DFT results

Task: estimate the r²SCAN+rVV10 result for Li2BaS2 (space group I4/mmm).
Answer: formation energy -1.87 eV/atom

Task: estimate the linear response in r²SCAN result for CrB-type tantalum monoboride.
Answer: electron-phonon coupling λ 0.25

Q: What does HSEsol give for IrSiTe (space group Pbca)?
A: The net magnetic moment is 0.00 μB/atom.

Q: What does r²SCAN give for the (201) surface of K4Tl4Al6Si6O24ClF (space group P23) (remark: perhaps lowered by a distortion)?
A: The surface energy is 1.11 J/m2.

Task: estimate the r²SCAN+rVV10 result for GaSn2Ge2 (space group I41/amd).
Answer: formation energy 0.08 eV/atom

Task: estimate the r²SCAN result for YAgO2 (space group R-3m).
Answer: density 5.76 g/cm³ and cohesive energy 5.65 eV/atom

Task: estimate the HSE result for Cs2W6Br3Cl11 (space group R3).
Answer: calculated band gap 4.28 eV

Q: What does r²SCAN+rVV10 give for Be2SiC2 (space group Ibca)?
A: The shear modulus is 184 GPa and the Young's modulus is 424 GPa.